Simulation summary

Compound  Space group  Functional  Calculated lowest direct bandgap [eV]
InAsSe  Pnma, No. 62  HSE06  1.27